DFT results

At the r²SCAN+rVV10 level, Bi₄PaPrSr₂ in #10 shows a mean electron effective mass of 2.00 electron masses.

At the r²SCAN+U+rVV10 level, K2TlVCl6 in P-1 shows a mean electron effective mass of 8.30 electron masses.

According to r2SCAN, Sn₂MgY₆S₁₄ in #143 has a mean electron effective mass of 1.40 electron masses.

At the r2SCAN level, Tb₃PmN₄ in #13 shows a mean electron effective mass of 0.17 electron masses.

At the r²SCAN+U+rVV10 level, TiMn₃O₈ in #166 shows a mean electron effective mass of 1.70 electron masses.

According to r²SCAN+rVV10, PbAuF5 in C2/c has a mean electron effective mass of 1.40 electron masses.

At the r2SCAN level, CdCaLi₂Sb₂ in #26 shows a mean electron effective mass of 0.66 electron masses.

At the r2SCAN level, Na5AuO4 in C2/m shows a mean electron effective mass of 1.20 electron masses.

At the r2SCAN level, WAmBaKO₆ in #216 shows a mean electron effective mass of 2.60 electron masses.

At the r²SCAN+rVV10 level, C₁₂H₁₂BrNO₅ in #4 shows a mean electron effective mass of 6.00 electron masses.

According to r²SCAN+rVV10, BaCu2Te2 in Pnma has a mean electron effective mass of 0.53 electron masses.

According to r²SCAN+U, Ca₂FeB₂O₆ in #12 has a mean electron effective mass of 25.00 electron masses.

According to r²SCAN+rVV10, PtK₂S₁₅ in #9 has a mean electron effective mass of 2.90 electron masses.

At the r2SCAN level, OsKOF₄ in #12 shows a mean electron effective mass of 23.00 electron masses.

At the r2SCAN level, CsCr3Se3 in P63/m shows a mean electron effective mass of 1.10 electron masses.

At the r2SCAN level, ordered Na₀.₂Li₀.₈Cl in #12 shows a mean electron effective mass of 0.47 electron masses.

According to r2SCAN, ordered LiAlSe₀.₅S₁.₅ in #5 has a mean electron effective mass of 0.43 electron masses.

At the r2SCAN level, NaTaAs₂O₈ in #12 shows a mean electron effective mass of 1.00 electron masses.

According to r²SCAN+rVV10, AlInHgTe₂Se₂ in #1 has a mean electron effective mass of 0.16 electron masses.

At the r2SCAN level, MgSeF₆ in #14 shows a mean electron effective mass of 1.80 electron masses.

At the r2SCAN level, Rb2NaNbOF5 in I4mm shows a mean electron effective mass of 20.00 electron masses.

According to r2SCAN, AmGaO₃ in #194 has a mean electron effective mass of 0.45 electron masses.

At the r²SCAN+rVV10 level, AlMgYSe₄ in #74 shows a mean electron effective mass of 0.27 electron masses.

At the r²SCAN+rVV10 level, C28H30N4O14S2 in P-1 shows a mean electron effective mass of 15.00 electron masses.

At the r²SCAN+rVV10 level, Ba4BiTe2Br in I4/mmm shows a mean electron effective mass of 0.37 electron masses.

According to r²SCAN+rVV10, AuCs₃F₂ in #26 has a mean electron effective mass of 0.57 electron masses.

At the r²SCAN+rVV10 level, C₁₈H₁₇BrO₄ in #2 shows a mean electron effective mass of 3.80 electron masses.

At the r²SCAN+U level, OsNiLa₂O₆ in #148 shows a mean electron effective mass of 2.30 electron masses.

At the r2SCAN level, BeAs₂ in #14 shows a mean electron effective mass of 0.45 electron masses.

At the r2SCAN level, Ga₄Rb₂O₇ in #162 shows a mean electron effective mass of 0.30 electron masses.

At the r²SCAN+rVV10 level, patronite VS₄ shows a mean electron effective mass of 4.80 electron masses.

At the r2SCAN level, La₂Se₃O₁₂ in #167 shows a mean electron effective mass of 2.00 electron masses.